First-principles data

According to r2SCAN+rVV10, HNMe2 adsorbed on 4H-SiC(000-1), with one H on each top C atom (coverage 1.02 per nm², intact) has a closest nonbonded H···H contact between adsorbate and surface of 2.14 Å.